DFT results

Calculations on a C atom (in C5HF4O2; bonded to 2 C and O) of reacted hexafluoroacetylacetone (enol) (split into C5HF4O2 (on Ti), 2 × F (on Ti) and H (on Ti)) on uncovered (0001) face of titanium (θ = 0.84 nm⁻²) with PBEsol ΔSCF on r2SCAN+rVV10 geometries (remark: its lab check passed, but had no case like this; other products may be lower) yield a core-level C 1s binding energy (from the Fermi level, calibrated to one measured line) of 286.52 eV.